Calculated properties

HSE06+D3(BJ) predicts that hexagonal HfWS₄ (#187) has a volume per atom of 18.7 Å³ per atom.

optB86b-vdW predicts that hexagonal Pt₆SrB₂ (#191) has a formation energy of -0.51 eV/atom.

PET-MAD-S 1.6 (machine-learned potential) predicts that rhombohedral BiIn₂Se (#166) has a volume per atom of 27.9 Å³ per atom.

PBEsol gives B1 magnesium selenide (+2.4% uniaxial strain along [001]) a calculated minimum direct band gap of 2.340 eV. In the lab, unstrained MgSe (zincblende, F-43m) shows a band gap of 4.0 eV.

LDA gives orthorhombic gold difluoride (AuF₂) (#64) a near-Fermi-level density of states (DOS, window half-width ≈ 0.4 eV) of 0.419 states/eV per atom.

PBEsol predicts that tetragonal ZnSr₃ (#123) has a volume per atom of 39.4 Å³ per atom.

r2SCAN predicts that monoclinic GaAl₂Ag₃Se₆ (#5) has a mass density of 5.168 g/cm³, an avg. NN distance r_NN of 2.474 Å, an a of 13.86 Å, a lattice parameter b of 5.576 Å, a unit-cell edge length c of 8.449 Å and a conventional unit-cell parameter β of 115.0 °.

optB86b-vdW gives Ti2Al (Cmcm) (on the lattice of V2Al) a magnetic moment per atom of 0.13 μ_B/atom.

MS0 predicts that HgS (P42/mnm) has a formation energy of -0.12 eV/atom. Experimentally, HgS (phase not stated) has a formation enthalpy of -58.2 kJ/mol (298 K).

r2SCAN+D3(BJ) gives tetragonal Hg₄MgTe₅ (#119) a formation energy of -0.34 eV/atom.

HSE06+D3 gives trigonal CdSr₂Cl₆ (#162) (at 1.5 GPa) a calculated band gap E_g of 5.29 eV.

HSE06 predicts that tetragonal AlGa₂ZnBa (#119) (+2% uniaxial strain along [001]) has a frequency of the lowest Γ-point optical mode (negative values denote imaginary frequencies) of 80.25 cm⁻¹.

PBEsol predicts that rhombohedral Mg₂BaAs₂O₈ (#148) (at 1.5 GPa) has a frequency of the lowest Γ-point optical mode (negative values denote imaginary frequencies) of 83.51 cm⁻¹, a mean high-frequency relative permittivity of 3.293, an isotropically averaged refractive index n(λ → ∞) of 1.815 and a signed birefringence (n_ε − n_ω) of -0.024.

r2SCAN gives Li3H3I2ClBr3 (Cm) a d_min(Br–first shell) of 2.419 Å and a distance from bromine to the furthest atom in its first coordination sphere of 2.763 Å.

PBEsol gives trigonal Mo₂HfSi₂C₅ (#156) a formation energy of 0.16 eV/atom.

HSE06 predicts that rhombohedral NaGeAs (#160) (on the lattice of NaGeP) has a calculated minimum direct band gap of 2.237 eV.

r2SCAN+rVV10 predicts that orthorhombic FeLiF₄ (#65) (+0.8% uniaxial strain along [100]) has a largest single-site spin moment (m_max) of 4.116 μB, a ΔE vs. the undeformed cell of 0.372 meV atom⁻¹ and a uniaxial normal stress (compression negative) of 1.399 GPa.

GAM gives CaC2-type barium peroxide (-2% uniaxial strain along [100]) a ΔE vs. the undeformed cell of 2.399 meV atom⁻¹ and a uniaxial normal stress (compression negative) of -2.036 GPa.

WC predicts that monoclinic ZnHgMg₂Cd₂S₆ (#8) has a formation energy of -0.86 eV/atom.

PET-OMat-S (machine-learned potential) gives ScPS (P4/nmm) a volume per atom of 16.7 Å³ per atom.

PBEsol gives cubic InCoIrTi (#216) a magnetic moment per atom of 0.25 μ_B/atom.

PBEsol gives monoclinic Ga₂S₂Se (#9) (-3% biaxial strain in the (001) plane, other dimensions held) a frequency of the lowest Γ-point optical mode (negative values denote imaginary frequencies) of 59.43 cm⁻¹.

PBEsol predicts that tetragonal AlZn₃Ni₄ (#139) (on the lattice of Pt4Zn3Al) has a near-Fermi-level density of states (DOS, window half-width ≈ 0.2 eV) of 0.463 states/eV per atom.

RS-DDH gives hexagonal GaInZn₄O₇ (#194) (+3% uniaxial strain along [1-100]) a calculated band gap E_g of 3.33 eV. When GaInZn4O7 (amorphous) is measured, the optical gap is 2.85 eV (298 K, nominal target composition, film Zn content differs, Tauc plot).

SevenNet-0 (machine-learned potential) predicts that orthorhombic Ir₂NiCr₃Zr₆ (#65) has a K_0 of 178 GPa.

PBEsol gives orthorhombic AuPtIrTi (#47) a frequency of the lowest Γ-point optical mode (negative values denote imaginary frequencies) of 94.18 cm⁻¹.

r2SCAN predicts that monoclinic AlNaSe₂ (#5) has an a of 6.006 Å, a lattice parameter b of 14.17 Å, a unit-cell edge length c of 6.938 Å, a mass density of 2.339 g/cm³, an avg. NN distance r_NN of 2.530 Å and a conventional unit-cell parameter β of 90.20 °.

PBEsol predicts that orthorhombic CdLa₂Si (#47) has a frequency of the lowest Γ-point optical mode (negative values denote imaginary frequencies) of 70.60 cm⁻¹.

PBEsol predicts that tetragonal AuSbO₄ (#82) has an electron effective mass of 0.49 m₀.

WC predicts that orthorhombic Zn₃CdS₃Se (#25) has a K_0 of 79 GPa.

PBEsol+D3(BJ) predicts that Ga3AlAsSb3 (Cm) (remark: doubtful: it includes the strain energy of another functional's geometry) has a formation energy of -0.10 eV/atom.

r2SCAN predicts that orthorhombic W₂Pd₂TiHf (#44) has a volume per atom of 17.0 Å³ per atom.